Simulation summary

MACE-MPA-0 (machine-learned potential) run on CdMn₃Se₄ in P3m1, +2.4% biaxial strain in the (0001) plane finished: energy relative to the unstrained cell = 6.751 meV/atom, mean in-plane stress, positive in tension = 1.615 GPa